N12 predicts that orthorhombic IrCuC₄ [#65] has a volume of 10.7 Å³ per atom.